DFT results

Within vdW-DF-cx, HfTaSe$_{4}$ (P2/m, no. 10) is found to have a near-Fermi-level density of states (DOS, window half-width ≈ 0.2 eV) of 0.372 states/eV per atom.
The (110) surface plane of L10 NiFe (8.7 Å film) was studied in LDA, where its near-Fermi-level density of states (DOS, window half-width ≈ 0.2 eV) equals 1.007 states/eV per atom, its spin polarisation of the electronic states near the Fermi level equals -41.06 % and its largest atomic spin magnetic moment equals 2.810 Bohr magnetons.
Within LDA, PtNiGe2 (P21/m) is found to have a near-Fermi-level density of states (DOS, window half-width ≈ 0.2 eV) of 0.383 states/eV per atom.
The (001) surface plane of NaNiSe$_{2}$ (C2/c, no. 15) (4.9 Å film) was studied in PBEsol, where its near-Fermi-level density of states (DOS, window half-width ≈ 0.2 eV) equals 0.741 states/eV per atom.
The (110) surface of TaMo2 (Fmmm) (5.3 Å film) was studied in PBE, where its near-Fermi-level density of states (DOS, window half-width ≈ 0.2 eV) equals 1.109 states/eV per atom.
AgIn (C2/m, no. 12) was studied in PBE, where its near-Fermi-level density of states (DOS, window half-width ≈ 0.2 eV) equals 0.327 states/eV per atom.
Within r2SCAN, a (11-20)-oriented film of ZrWC$_{2}$ (about 9 Å thick (on the ordered crystal's own axes), with Mo for the outermost W) is found to have a near-Fermi-level density of states (DOS, window half-width ≈ 0.2 eV) of 0.533 states/eV per atom.
The (100) surface plane of Ti$_{5}$NbN$_{6}$ (C2/m, no. 12) (13.5 Å film) was studied in PBEsol, where its near-Fermi-level density of states (DOS, window half-width ≈ 0.2 eV) equals 0.396 states/eV per atom.